{"formula": "gaseous NbH3", "case": "name: niobium trihydride", "xc": "ωB97M-V//ωB97X-D3(BJ)", "remark": "a structure keeps a stray imaginary mode", "ground-state 2S + 1 value": 3}
{"formula": "a-InGaO (In:Ga = 1:2)", "case": "Ga atom (bonded to 5 O; 3.74 Å from the defect) at interstitial H (charge -1; as H on metal; nearest metals In at 1.9 Å, In at 1.9 Å, Ga at 2.7 Å, Ga at 2.8 Å and Ga at 3.3 Å)", "xc": "LAK on r2SCAN geometries", "remark": "such values missed their lab check; a learned potential made the glass; usually not the lowest form at this charge", "C_Q (e²qQ/h) of ⁷¹Ga [MHz]": -10.4}